Calculated properties

ErNi4Cd intermetallic (F-43m) by r2SCAN => interband ε2 (0.5 eV) 70, interband ε2 (0.75 eV) 77, interband ε2 (1 eV) 41, interband ε2 (1.25 eV) 41, interband ε2 (1.5 eV) 32, interband ε2 (2 eV) 17
BaIrIn4 intermetallic (Pmma) by r2SCAN => interband ε2 (3 eV) 13, interband ε2 (5 eV) 6.8
Nd2Co3Al9 (Cmcm) by r2SCAN => interband ε2 (0.5 eV) 39, interband ε2 (0.75 eV) 15, interband ε2 (1 eV) 12, interband ε2 (1.25 eV) 18, interband ε2 (1.5 eV) 22, interband ε2 (2 eV) 23
calcium nickel aluminum silicide (Ca2NiAl4Si2) (I4/mmm) by r2SCAN => interband ε2 (3 eV) 21, interband ε2 (5 eV) 8.1
Y2Ir2Si2C (C2/m) by r2SCAN => interband ε2 (0.5 eV) 27, interband ε2 (0.75 eV) 31, interband ε2 (1 eV) 31, interband ε2 (1.25 eV) 27, interband ε2 (1.5 eV) 17, interband ε2 (2 eV) 11
Y6P2Te3Se (C2/m) by r²SCAN+rVV10 => interband ε2 (3 eV) 4.5, interband ε2 (5 eV) 9.3
MgRh3In2 (P-3m1) by r2SCAN => interband ε2 (3 eV) 9.7, interband ε2 (5 eV) 10
MgTaMn4 intermetallic (F-43m) by r2SCAN => interband ε2 (3 eV) 16, interband ε2 (5 eV) 9.0